Relaxed structures from a DFT study of the reaction Si3H8(g) → Si2H5* + SiH3* (dissociative adsorption; Si2H5 goes to the Si adatom and SiH3 to the Si rest atom) at an adatom and the nearest rest atom (bare Si and bare Si) on clean Si(111)-2×2 with adatoms

They can include metastable forms, forms that only their symmetry keeps from distorting, and reference structures, such as a clean host or a free molecule. Many lattices were held, and may come from another functional. Learned potentials proposed many of the starting structures, and made any amorphous part.

A slab (20 H and 102 Si atoms), relaxed in r2SCAN+rVV10 with the first 36 atoms held:
122
Lattice="13.3149 0 0 6.6575 11.5311 0 0 0 32.5" pbc="T T F"
H 0 0 6
H 6.657 0 6
H 3.329 1.922 6
H 9.986 1.922 6
H 6.658 3.844 6
H 13.315 3.844 6
H 3.329 5.766 6
H 9.986 5.766 6
H 6.657 7.687 6
H 13.315 7.687 6
H 9.986 9.609 6
H 16.644 9.609 6
Si 0 0 7.49
Si 6.657 0 7.49
Si 3.329 1.922 7.49
Si 9.986 1.922 7.49
Si 6.658 3.844 7.49
Si 13.315 3.844 7.49
Si 3.329 5.766 7.49
Si 9.986 5.766 7.49
Si 6.657 7.687 7.49
Si 13.315 7.687 7.49
Si 9.986 9.609 7.49
Si 16.644 9.609 7.49
Si 2.219 0 8.275
Si 8.877 0 8.275
Si 5.548 1.922 8.275
Si 12.205 1.922 8.275
Si 2.219 3.844 8.275
Si 8.877 3.844 8.275
Si 5.548 5.766 8.275
Si 12.205 5.766 8.275
Si 8.877 7.687 8.275
Si 15.534 7.687 8.275
Si 5.548 9.609 8.275
Si 12.205 9.609 8.275
Si 2.216 0.007 10.635
Si 5.548 1.922 10.586
Si 12.212 1.922 10.635
Si 2.217 3.838 10.635
Si 8.874 3.851 10.635
Si 5.556 5.767 10.635
Si 12.207 5.767 10.586
Si 8.874 7.681 10.635
Si 15.531 7.695 10.635
Si 5.549 9.609 10.587
Si 12.213 9.61 10.635
Si 15.53 11.526 10.635
Si 4.451 0.021 11.391
Si 7.743 1.924 11.39
Si 4.452 3.824 11.39
Si 11.109 3.865 11.389
Si 14.402 5.767 11.39
Si 4.451 7.709 11.391
Si 11.109 7.668 11.39
Si 7.745 9.609 11.391
Si 17.765 11.51 11.39
Si 1.109 1.923 11.454
Si 7.768 5.766 11.456
Si 14.425 9.61 11.456
Si 4.478 0.067 13.743
Si 7.692 1.924 13.741
Si 4.479 3.78 13.742
Si 11.135 3.912 13.741
Si 14.351 5.768 13.742
Si 11.136 7.622 13.742
Si 4.478 7.756 13.743
Si 7.693 9.611 13.742
Si 17.792 11.466 13.741
Si 14.423 1.925 13.826
Si 7.768 5.768 13.83
Si 14.425 9.611 13.83
Si 9.988 1.924 14.163
Si 3.331 5.768 14.166
Si 9.988 9.61 14.168
Si 0.005 0.008 14.647
Si 3.32 1.924 14.642
Si 13.32 3.84 14.647
Si 9.98 5.767 14.648
Si 13.32 7.696 14.649
Si 16.637 9.611 14.65
Si 6.664 3.852 14.651
Si 6.662 7.683 14.65
Si 13.321 11.527 14.65
Si 9.986 1.929 16.432
Si 16.645 5.773 16.439
Si 9.986 9.615 16.441
Si 3.466 1.927 17.041
Si 13.242 3.974 17.046
Si 10.132 5.77 17.049
Si 13.242 7.566 17.05
Si 19.898 11.409 17.048
Si 6.588 0.13 17.053
Si 6.588 3.723 17.052
Si 6.586 7.817 17.052
Si 16.789 9.615 17.05
Si 8.937 0.104 17.561
Si 12.097 1.926 17.56
Si 8.937 3.75 17.565
Si 15.587 3.943 17.558
Si 5.441 5.769 17.563
Si 15.589 7.597 17.561
Si 8.933 7.786 17.562
Si 12.099 9.614 17.565
Si 8.929 11.441 17.56
Si 5.537 1.927 18.151
Si 12.206 5.768 18.163
Si 18.862 9.614 18.165
Si 10.003 1.927 18.84
Si 3.329 5.768 18.841
Si 9.988 9.615 18.843
H 7.398 0.588 20.753
H 7.395 3.013 20.931
Si 7.735 1.744 21.619
H 10.732 2.899 21.643
H 10.692 0.493 21.681
Si 10.018 1.715 22.198
H 6.931 1.651 22.867
Si 10.183 1.769 24.532
H 11.599 1.766 24.976
H 9.52 2.996 25.039
H 9.494 0.585 25.103

A slab (20 H and 102 Si atoms), relaxed in r2SCAN+rVV10 with the first 36 atoms held:
122
Lattice="13.3149 0 0 6.6575 11.5311 0 0 0 32.5" pbc="T T F"
H 0 0 6
H 6.657 0 6
H 3.329 1.922 6
H 9.986 1.922 6
H 6.658 3.844 6
H 13.315 3.844 6
H 3.329 5.766 6
H 9.986 5.766 6
H 6.657 7.687 6
H 13.315 7.687 6
H 9.986 9.609 6
H 16.644 9.609 6
Si 0 0 7.49
Si 6.657 0 7.49
Si 3.329 1.922 7.49
Si 9.986 1.922 7.49
Si 6.658 3.844 7.49
Si 13.315 3.844 7.49
Si 3.329 5.766 7.49
Si 9.986 5.766 7.49
Si 6.657 7.687 7.49
Si 13.315 7.687 7.49
Si 9.986 9.609 7.49
Si 16.644 9.609 7.49
Si 2.219 0 8.275
Si 8.877 0 8.275
Si 5.548 1.922 8.275
Si 12.205 1.922 8.275
Si 2.219 3.844 8.275
Si 8.877 3.844 8.275
Si 5.548 5.766 8.275
Si 12.205 5.766 8.275
Si 8.877 7.687 8.275
Si 15.534 7.687 8.275
Si 5.548 9.609 8.275
Si 12.205 9.609 8.275
Si 2.213 0.005 10.637
Si 5.543 1.923 10.581
Si 12.207 1.921 10.635
Si 15.529 3.839 10.638
Si 8.877 3.85 10.634
Si 5.556 5.769 10.637
Si 12.208 5.769 10.583
Si 8.875 7.684 10.638
Si 15.532 7.692 10.638
Si 5.55 9.606 10.583
Si 12.213 9.607 10.637
Si 15.533 11.526 10.634
Si 4.45 0.02 11.388
Si 7.733 1.923 11.375
Si 4.451 3.826 11.388
Si 11.115 3.875 11.388
Si 14.4 5.766 11.398
Si 4.45 7.709 11.399
Si 11.109 7.666 11.399
Si 7.743 9.608 11.398
Si 17.771 11.499 11.388
Si 14.42 1.922 11.451
Si 7.77 5.767 11.452
Si 14.427 9.609 11.453
Si 4.48 0.057 13.742
Si 7.709 1.923 13.712
Si 4.48 3.791 13.741
Si 11.13 3.906 13.728
Si 17.787 11.472 13.729
Si 14.403 1.924 13.823
Si 7.777 5.779 13.825
Si 14.344 5.76 13.755
Si 11.13 7.613 13.756
Si 17.787 7.764 13.756
Si 7.686 9.618 13.754
Si 14.435 9.599 13.827
Si 9.989 1.923 14.153
Si 16.641 5.773 14.178
Si 9.984 9.605 14.177
Si 3.31 1.924 14.6
Si 6.679 3.854 14.617
Si 13.336 11.524 14.619
Si 13.309 0.011 14.666
Si 13.308 3.836 14.666
Si 9.98 5.754 14.669
Si 6.66 7.683 14.656
Si 13.318 7.694 14.657
Si 16.638 9.622 14.669
Si 9.991 1.924 16.391
Si 16.635 5.78 16.454
Si 9.978 9.603 16.454
Si 6.69 0.024 17.015
Si 3.342 1.926 16.99
Si 6.691 3.825 17.011
Si 13.204 3.939 17.072
Si 10.123 5.738 17.077
Si 13.244 7.553 17.063
Si 6.588 7.824 17.063
Si 16.78 9.641 17.076
Si 19.861 11.438 17.072
Si 9.015 0.177 17.643
Si 11.999 1.922 17.624
Si 9.014 3.668 17.644
Si 15.552 3.967 17.582
Si 5.431 5.783 17.581
Si 15.592 7.613 17.572
Si 8.935 7.766 17.57
Si 12.089 9.594 17.582
Si 8.895 11.414 17.58
Si 5.549 1.926 17.749
Si 12.204 5.761 18.171
Si 18.86 9.615 18.17
Si 16.64 5.774 18.863
Si 9.979 9.605 18.861
Si 10.004 1.918 19.082
Si 5.564 1.941 20.087
H 6.627 1.023 20.572
H 4.255 1.491 20.631
H 5.846 3.312 20.588
Si 10.396 1.921 21.405
H 11.386 0.831 21.634
H 11.071 3.216 21.699
H 7.999 0.299 22.733
H 7.604 2.683 22.751
Si 8.634 1.628 22.912
H 9.177 1.708 24.293

A slab (20 H and 102 Si atoms), relaxed in r2SCAN+rVV10 with the first 36 atoms held:
122
Lattice="13.3149 0 0 6.6575 11.5311 0 0 0 32.5" pbc="T T F"
H 0 0 6
H 6.657 0 6
H 3.329 1.922 6
H 9.986 1.922 6
H 6.658 3.844 6
H 13.315 3.844 6
H 3.329 5.766 6
H 9.986 5.766 6
H 6.657 7.687 6
H 13.315 7.687 6
H 9.986 9.609 6
H 16.644 9.609 6
Si 0 0 7.49
Si 6.657 0 7.49
Si 3.329 1.922 7.49
Si 9.986 1.922 7.49
Si 6.658 3.844 7.49
Si 13.315 3.844 7.49
Si 3.329 5.766 7.49
Si 9.986 5.766 7.49
Si 6.657 7.687 7.49
Si 13.315 7.687 7.49
Si 9.986 9.609 7.49
Si 16.644 9.609 7.49
Si 2.219 0 8.275
Si 8.877 0 8.275
Si 5.548 1.922 8.275
Si 12.205 1.922 8.275
Si 2.219 3.844 8.275
Si 8.877 3.844 8.275
Si 5.548 5.766 8.275
Si 12.205 5.766 8.275
Si 8.877 7.687 8.275
Si 15.534 7.687 8.275
Si 5.548 9.609 8.275
Si 12.205 9.609 8.275
Si 2.215 0.006 10.635
Si 5.548 1.922 10.586
Si 12.213 1.921 10.635
Si 2.216 3.837 10.636
Si 8.874 3.85 10.636
Si 5.555 5.766 10.634
Si 12.206 5.765 10.587
Si 8.874 7.681 10.636
Si 15.531 7.694 10.636
Si 5.548 9.609 10.586
Si 12.213 9.611 10.635
Si 15.53 11.526 10.635
Si 4.45 0.021 11.39
Si 7.743 1.923 11.391
Si 4.451 3.823 11.39
Si 11.11 3.863 11.39
Si 14.401 5.766 11.393
Si 4.451 7.708 11.39
Si 11.11 7.668 11.389
Si 7.743 9.609 11.39
Si 17.765 11.51 11.39
Si 1.11 1.921 11.457
Si 7.766 5.766 11.454
Si 14.425 9.61 11.457
Si 4.476 0.067 13.741
Si 7.691 1.922 13.741
Si 4.477 3.779 13.74
Si 11.135 3.907 13.741
Si 14.35 5.766 13.745
Si 11.135 7.623 13.739
Si 4.477 7.754 13.741
Si 7.691 9.61 13.74
Si 17.791 11.465 13.741
Si 1.11 1.922 13.831
Si 7.764 5.766 13.827
Si 14.425 9.611 13.831
Si 9.986 1.92 14.168
Si 3.331 5.766 14.17
Si 9.986 9.61 14.166
Si 3.322 1.923 14.65
Si 6.662 3.85 14.649
Si 9.978 5.766 14.636
Si 6.661 7.683 14.65
Si 13.32 7.696 14.649
Si 0.003 0.006 14.65
Si 13.32 3.837 14.65
Si 16.637 9.609 14.65
Si 13.317 11.527 14.65
Si 9.981 1.925 16.44
Si 16.64 5.77 16.441
Si 9.983 9.62 16.438
Si 13.244 3.963 17.05
Si 10.115 5.769 17.028
Si 13.241 7.573 17.047
Si 6.582 0.131 17.052
Si 3.475 1.927 17.052
Si 6.581 3.719 17.051
Si 6.583 7.819 17.052
Si 16.789 9.611 17.052
Si 19.893 11.406 17.052
Si 8.929 0.095 17.563
Si 12.091 1.922 17.569
Si 8.927 3.752 17.56
Si 2.276 3.942 17.569
Si 5.441 5.769 17.564
Si 15.587 7.594 17.568
Si 8.931 7.788 17.557
Si 12.091 9.616 17.566
Si 8.926 11.443 17.562
Si 12.191 5.768 18.125
Si 5.546 1.926 18.17
Si 18.861 9.611 18.172
Si 9.982 1.925 18.843
Si 3.333 5.766 18.844
Si 9.985 9.612 18.843
H 9.077 5.647 19.912
H 12.007 7.856 20.728
H 12.259 3.748 20.793
H 14.212 5.171 20.87
Si 9.303 6.233 21.262
H 8.415 7.417 21.404
Si 12.908 4.872 21.517
Si 11.546 6.772 21.635
H 8.892 5.217 22.268
H 13.185 4.406 22.905
H 11.611 7.313 23.025

A slab (20 H and 102 Si atoms), relaxed in r2SCAN+rVV10 with the first 36 atoms held:
122
Lattice="13.3149 0 0 6.6575 11.5311 0 0 0 32.5" pbc="T T F"
H 0 0 6
H 6.657 0 6
H 3.329 1.922 6
H 9.986 1.922 6
H 6.658 3.844 6
H 13.315 3.844 6
H 3.329 5.766 6
H 9.986 5.766 6
H 6.657 7.687 6
H 13.315 7.687 6
H 9.986 9.609 6
H 16.644 9.609 6
Si 0 0 7.49
Si 6.657 0 7.49
Si 3.329 1.922 7.49
Si 9.986 1.922 7.49
Si 6.658 3.844 7.49
Si 13.315 3.844 7.49
Si 3.329 5.766 7.49
Si 9.986 5.766 7.49
Si 6.657 7.687 7.49
Si 13.315 7.687 7.49
Si 9.986 9.609 7.49
Si 16.644 9.609 7.49
Si 2.219 0 8.275
Si 8.877 0 8.275
Si 5.548 1.922 8.275
Si 12.205 1.922 8.275
Si 2.219 3.844 8.275
Si 8.877 3.844 8.275
Si 5.548 5.766 8.275
Si 12.205 5.766 8.275
Si 8.877 7.687 8.275
Si 15.534 7.687 8.275
Si 5.548 9.609 8.275
Si 12.205 9.609 8.275
Si 2.215 0.006 10.635
Si 5.548 1.922 10.586
Si 12.213 1.921 10.635
Si 2.215 3.837 10.635
Si 8.874 3.85 10.635
Si 5.555 5.765 10.635
Si 12.206 5.765 10.586
Si 8.874 7.681 10.635
Si 15.53 7.693 10.635
Si 5.547 9.608 10.586
Si 12.212 9.61 10.635
Si 15.53 11.525 10.635
Si 4.449 0.022 11.389
Si 7.743 1.922 11.39
Si 4.45 3.823 11.39
Si 11.109 3.864 11.39
Si 14.401 5.765 11.392
Si 4.45 7.707 11.39
Si 11.109 7.667 11.39
Si 7.743 9.608 11.39
Si 17.765 11.509 11.389
Si 1.109 1.922 11.457
Si 7.767 5.766 11.455
Si 14.424 9.609 11.456
Si 4.476 0.068 13.739
Si 7.69 1.922 13.74
Si 4.477 3.778 13.741
Si 11.133 3.909 13.74
Si 14.349 5.765 13.743
Si 11.134 7.622 13.74
Si 4.475 7.753 13.741
Si 7.69 9.61 13.741
Si 17.791 11.464 13.739
Si 14.424 1.924 13.831
Si 7.766 5.767 13.828
Si 14.424 9.609 13.831
Si 9.985 1.92 14.163
Si 3.33 5.765 14.169
Si 9.986 9.611 14.163
Si 13.318 0.007 14.647
Si 3.322 1.923 14.648
Si 6.661 3.85 14.647
Si 9.978 5.765 14.644
Si 6.66 7.682 14.648
Si 13.319 7.693 14.65
Si 16.637 9.608 14.648
Si 13.317 11.525 14.647
Si 13.317 3.838 14.652
Si 9.987 1.924 16.433
Si 16.642 5.769 16.442
Si 9.985 9.615 16.434
Si 6.582 0.126 17.049
Si 3.475 1.927 17.049
Si 6.587 3.721 17.045
Si 10.13 5.767 17.042
Si 6.586 7.814 17.047
Si 16.789 9.609 17.048
Si 19.895 11.409 17.049
Si 13.24 3.969 17.054
Si 13.241 7.565 17.051
Si 8.929 0.092 17.552
Si 12.09 1.923 17.568
Si 8.933 3.749 17.556
Si 15.588 3.94 17.564
Si 5.442 5.767 17.565
Si 15.588 7.594 17.563
Si 8.933 7.786 17.553
Si 12.091 9.61 17.564
Si 8.927 11.443 17.554
Si 5.55 1.927 18.163
Si 12.202 5.768 18.162
Si 5.549 9.609 18.162
Si 9.977 1.92 18.835
Si 3.333 5.766 18.846
Si 9.979 9.612 18.836
H 7.967 5.483 19.607
H 7.134 7.514 20.613
H 10.998 3.75 20.823
Si 7.865 6.247 20.883
H 10.749 7.585 20.898
H 7.07 5.424 21.832
Si 10.003 6.629 21.759
Si 11.193 4.632 22.002
H 12.644 4.879 22.187
H 9.845 7.258 23.1
H 10.673 3.915 23.197

A slab (20 H and 102 Si atoms), relaxed in r2SCAN+rVV10 with the first 36 atoms held:
122
Lattice="13.3149 0 0 6.6575 11.5311 0 0 0 32.5" pbc="T T F"
H 0 0 6
H 6.657 0 6
H 3.329 1.922 6
H 9.986 1.922 6
H 6.658 3.844 6
H 13.315 3.844 6
H 3.329 5.766 6
H 9.986 5.766 6
H 6.657 7.687 6
H 13.315 7.687 6
H 9.986 9.609 6
H 16.644 9.609 6
Si 0 0 7.49
Si 6.657 0 7.49
Si 3.329 1.922 7.49
Si 9.986 1.922 7.49
Si 6.658 3.844 7.49
Si 13.315 3.844 7.49
Si 3.329 5.766 7.49
Si 9.986 5.766 7.49
Si 6.657 7.687 7.49
Si 13.315 7.687 7.49
Si 9.986 9.609 7.49
Si 16.644 9.609 7.49
Si 2.219 0 8.275
Si 8.877 0 8.275
Si 5.548 1.922 8.275
Si 12.205 1.922 8.275
Si 2.219 3.844 8.275
Si 8.877 3.844 8.275
Si 5.548 5.766 8.275
Si 12.205 5.766 8.275
Si 8.877 7.687 8.275
Si 15.534 7.687 8.275
Si 5.548 9.609 8.275
Si 12.205 9.609 8.275
Si 2.216 0.005 10.635
Si 5.548 1.922 10.587
Si 12.213 1.921 10.635
Si 2.216 3.837 10.635
Si 8.873 3.851 10.635
Si 5.555 5.766 10.635
Si 12.205 5.765 10.586
Si 8.873 7.681 10.635
Si 15.531 7.694 10.635
Si 5.548 9.609 10.587
Si 12.213 9.611 10.635
Si 15.531 11.527 10.635
Si 4.45 0.021 11.391
Si 7.743 1.923 11.392
Si 4.451 3.823 11.391
Si 11.108 3.863 11.39
Si 14.4 5.766 11.388
Si 4.45 7.708 11.391
Si 11.109 7.668 11.388
Si 7.743 9.608 11.391
Si 17.765 11.51 11.391
Si 1.11 1.921 11.455
Si 7.767 5.766 11.457
Si 14.425 9.611 11.454
Si 4.476 0.066 13.742
Si 7.691 1.923 13.744
Si 4.477 3.778 13.742
Si 11.134 3.908 13.741
Si 14.347 5.766 13.739
Si 11.135 7.623 13.738
Si 4.476 7.753 13.742
Si 7.691 9.609 13.742
Si 17.792 11.466 13.742
Si 1.111 1.921 13.828
Si 7.766 5.767 13.831
Si 14.426 9.612 13.827
Si 9.986 1.921 14.171
Si 16.642 5.765 14.162
Si 9.987 9.608 14.168
Si 0.005 0.007 14.648
Si 3.322 1.922 14.649
Si 13.319 3.836 14.643
Si 9.981 5.766 14.643
Si 13.32 7.697 14.642
Si 16.637 9.61 14.648
Si 13.319 11.526 14.649
Si 6.661 3.851 14.652
Si 6.661 7.682 14.652
Si 9.978 1.931 16.444
Si 16.638 5.77 16.433
Si 9.979 9.61 16.439
Si 3.474 1.925 17.05
Si 13.244 3.967 17.042
Si 10.132 5.77 17.039
Si 13.243 7.569 17.04
Si 16.788 9.614 17.048
Si 19.896 11.407 17.049
Si 6.583 0.129 17.051
Si 6.582 3.724 17.054
Si 6.583 7.813 17.054
Si 8.93 0.098 17.565
Si 12.093 1.924 17.561
Si 8.929 3.759 17.568
Si 15.587 3.94 17.559
Si 5.43 5.768 17.554
Si 15.587 7.597 17.557
Si 8.93 7.78 17.571
Si 12.094 9.611 17.56
Si 8.929 11.439 17.561
Si 12.213 5.769 18.145
Si 5.547 1.926 18.166
Si 18.861 9.611 18.164
Si 9.985 1.928 18.846
Si 16.64 5.769 18.837
Si 9.988 9.612 18.842
H 9.81 5.69 19.902
H 6.512 6.952 20.46
H 6.499 4.534 20.565
Si 6.982 5.772 21.235
Si 9.313 5.819 21.298
H 9.244 8.959 21.72
H 11.492 8.101 21.781
H 9.854 4.671 22.076
Si 10.092 7.831 22.195
H 6.398 5.838 22.599
H 10.023 7.798 23.678
